Computed values

At the PBEsol ΔSCF on r2SCAN+rVV10 geometries level, a Ti atom (bonded to 4 F, and to N of the surface) of intact adsorbed TiF4 on clean TiN(100) (adsorbed at an areal density of 0.86/nm²) (remark: its lab check passed, but had no case like this; its calibration, in a metal, may not carry over; less sure for a transition metal in a compound) shows a Ti 2p3/2 BE (vs. EF, one-point calibration to experiment) of 455.41 eV.

At the PBEsol ΔSCF on r2SCAN+rVV10 geometries level, a surface Ti atom (bonded to 4 O, and to 2 F of the adsorbate; 1.7 Å below the adsorbate-free surface's top heavy atom) beside reacted NF3 (split into NO (with O from the slab, with no bond to the surface) and 3 × F (on Ti)) on OH-terminated anatase TiO2(001) (4.7 terminal OH nm⁻²) (adsorbed at an areal density of 0.78/nm²) (remark: its lab check passed, but had no case like this; the real surface's full reconstruction is left out; its calibration, in a metal, may not carry over; other products may be lower; less sure, as electrons probably drifted into a level that the hole pulls down; less sure for a transition metal in a compound) shows a Ti 2p3/2 core ionization energy (relative to the vacuum level of the surface with no adsorbate, calibrated using one experimental peak) of 463.47 eV.

According to RPBE ΔSCF on r2SCAN+rVV10 geometries, a surface Ti atom (bonded to 5 Si, and to Br of the adsorbate; 0.1 Å above the adsorbate-free surface's top heavy atom) beside adsorbed atomic Br on bare, unpassivated (001) surface of the C54 polymorph of TiSi2 (adsorbed at an areal density of 0.64/nm²) (remark: its lab check passed, but had no case like this; the thin slab distorts; the surface is metastable, as it has a lower form; includes a rearrangement of the slab; its calibration, in a metal, may not carry over; a bond of the surface opens) has a Ti 2p3/2 BE (vs. EF, one-point calibration to experiment) of 454.15 eV.

According to HSE06 ΔSCF on r2SCAN+rVV10 geometries, a Ti atom (in C9H21O3Ti; bonded to 3 O, and to 3 O of the surface) of the adsorbed product of the step O-H* + Ti(OiPr)4 → O-Ti(OiPr)3* + iPrOH on hydroxylated monoclinic HfO2(-111) slab carrying 2.3 terminal OH groups, 2.3 bridging OH groups and 2.3 H2O molecules per square nanometer of surface (adsorbed at an areal density of 0.76/nm²) (remark: its lab check passed, but had no case like this; its calibration, in a metal, may not carry over; the product may have lower forms; less sure for a transition metal in a compound) has a Ti 2p3/2 core ionization energy (relative to the vacuum level of the surface with no adsorbate, calibrated using one experimental peak) of 462.57 eV.

According to PBEsol ΔSCF on r2SCAN geometries, a Ti atom (bonded to 4 N at 1.93 to 2.19 Å and 1 C at 2.08 Å; bonded to the added C; 0.3 Å into the electrode from the electrode's outer plane) at C on O's site (1.0 Å outside the electrode's outer plane) in a stack of monoclinic HfO2(010) between TiN(001) electrodes with 7.5 more O per nm² (remark: atoms' shifts narrowly missed their lab check; one small model of the interface; includes a wider rearrangement of the stack; atoms move off their sites) has a Fermi-level-referenced Ti 2p3/2 binding energy (calibrated with one measured line) of 455.70 eV, a ΔBE of Ti 2p (reference: mean line inside the electrode, defect absent) of 0.12 eV, a Ti 2p ΔBE (initial-state part, ref. mean BE inside the electrode without the defect) of -0.15 eV and a Ti 2p BE shift due to core-hole screening, relative to the mean line inside the electrode with the defect absent of 0.27 eV.